SrAlSi (space group P-6m2), (11-20) surface, 10.6 Å film | WC (remark: doubtful: it includes the strain energy of another functional's geometry) | surface energy 1.01 J/m²
orthorhombic Li₂GeO₃ (space group Cmc2₁), (1 0 0)-oriented surface, 4.8 Å film | SevenNet-l3i5 (machine-learned potential) | surface energy 0.57 J/m²
TiTaMo2 (space group Imm2), (010) surface, 4.4 Å film | PET-OMAD-S (machine-learned potential) | surface energy 2.61 J/m²
orthorhombic NiAl₂ (space group Immm), (0 0 1)-oriented surface, 16.0 Å film | PBEsol (remark: doubtful: it includes the strain energy of another functional's geometry) | surface energy 1.82 J/m²
trigonal InGa₅P₃As₃ (space group P31m), (101̄0)-oriented surface, 12.0 Å film | PET-OMat-S (machine-learned potential) | surface energy 0.47 J/m²
MgSiO₃ ilmenite, (0001)-oriented surface, 9.1 Å film | rigid-ion Morse (force field) | surface energy 1.51 J/m²
beta-BaZn₂P₂, (1 0 0)-oriented surface, 4.0 Å film | r²SCAN+SOC (remark: doubtful: it includes the strain energy of another functional's geometry) | surface energy 0.66 J/m²
tetragonal TiAgAl₂ (space group P4/mmm), (1 1 0)-oriented surface, 6.1 Å film | PBE (remark: doubtful: it includes the strain energy of another functional's geometry) | surface energy 1.33 J/m²
Fe2AlB2 (space group Cmmm), (100) surface, 8.7 Å film | PBEsol | surface energy 3.28 J/m²
trigonal Y₃C₂I (space group P3̄m1), (112̄0)-oriented surface, 7.5 Å film | PBE | surface energy 1.13 J/m²
B2 CeTe, (1 1 0)-oriented surface, 10.6 Å film | r²SCAN+D3(BJ) (remark: doubtful: it includes the strain energy of another functional's geometry) | surface energy 0.44 J/m²
rhombohedral PdAu (space group R3̄m), (112̄0)-oriented surface, 7.1 Å film | PET-OMAD-S (machine-learned potential) | surface energy 1.60 J/m²
orthorhombic ordered Mg₀.₅Zn₀.₅O (space group Pmn2₁), (1 0 0)-oriented surface, 5.0 Å film | PBE | surface energy 1.14 J/m²
rhombohedral ordered Zr₀.₅Ti₀.₅C (space group R3̄m), (112̄0)-oriented surface, 8.0 Å film | PBE | surface energy 3.22 J/m²
HfMoO5 (space group Cm), (010) surface, 5.7 Å film | PBEsol | surface energy 0.39 J/m²
monoclinic WP₂ (space group C2/m), (1 0 0)-oriented surface, 11.2 Å film | r2SCAN (remark: doubtful: it includes the strain energy of another functional's geometry) | surface energy 1.63 J/m²
B2 CoTi, (1 1 0)-oriented surface, 6.3 Å film | r2SCAN (remark: doubtful: it includes the strain energy of another functional's geometry) | surface energy 2.28 J/m²
trigonal GaBNSb (space group P3m1), (112̄0)-oriented surface, 5.2 Å film | PBE (remark: doubtful: it includes the strain energy of another functional's geometry) | surface energy 0.35 J/m²
FeB (space group Pnma), (001) surface, 4.0 Å film | LDA (remark: doubtful: it includes the strain energy of another functional's geometry) | surface energy 3.43 J/m²
tetragonal TiHfCN (space group P4/mmm), (1 1 0)-oriented surface, 8.9 Å film | WC (remark: doubtful: it includes the strain energy of another functional's geometry) | surface energy 1.68 J/m²
cubic Li₃Cd (space group Fm3̄m), (1 1 0)-oriented surface, 7.0 Å film | LDA | surface energy 0.87 J/m²
orthorhombic CoFe₂ (space group Cmmm), (0 1 0)-oriented surface, 11.8 Å film | PET-OMat-S (machine-learned potential) | surface energy 2.37 J/m²
B20 CoSi, (0 0 1)-oriented surface, 8.8 Å film | LAK (remark: doubtful: it includes the strain energy of another functional's geometry) | surface energy 1.91 J/m²
rhombohedral IrCo (space group R3̄m), (112̄0)-oriented surface, 4.0 Å film | SevenNet-l3i5 (machine-learned potential) (remark: not the ground state) | surface energy 3.18 J/m²
rhombohedral CuAgBr₂ (space group R3m), (112̄0)-oriented surface, 8.1 Å film | RPBE (remark: doubtful: it includes the strain energy of another functional's geometry) | surface energy -0.05 J/m²
hexagonal TaN (space group P6̄2m), (101̄0)-oriented surface, 16.6 Å film | PBE | surface energy 2.66 J/m²
tetragonal LaIrSi₃ (space group I4mm), (1 0 0)-oriented surface, 6.4 Å film | MACE-MPA-0 (machine-learned potential) | surface energy 1.22 J/m²
Ti3Al (space group P63/mmc), (0001) surface, 6.9 Å film | WC (remark: doubtful: it includes the strain energy of another functional's geometry) | surface energy 2.21 J/m²
RhAuPb4 (space group I422), (100) surface, 10.7 Å film | PBEsol (remark: doubtful: it includes the strain energy of another functional's geometry) | surface energy 0.54 J/m²
monoclinic PdNiGe₂ (space group P2₁/m), (0 1 0)-oriented surface, 7.1 Å film | PET-OMat-S (machine-learned potential) | surface energy 1.12 J/m²
FeB-type YNi (space group Pnma), (001) surface, 8.1 Å film | PBEsol | surface energy 1.46 J/m²
L21 Ni₂MgSn, (1 1 0)-oriented surface, 8.6 Å film | r2SCAN | surface energy 1.09 J/m²